Calculated properties

Calculations on a substitutional boron impurity at the oxygen site (BO) in rhombohedral perovskite LaAlO3 with HSE06 yield a r_min(B–Al), charge state q = -1 of 2.03 Å, a distance of the B atom from the lattice site, charge -1 of 0.02 Å, a r_min(B–Al), charge state q = -2 of 2.01 Å, a distance of the B atom from the lattice site, charge -2 of 0.03 Å, a r_min(B–Al), charge state q = -3 of 1.98 Å and a distance of the B atom from the lattice site, charge -3 of 0.01 Å.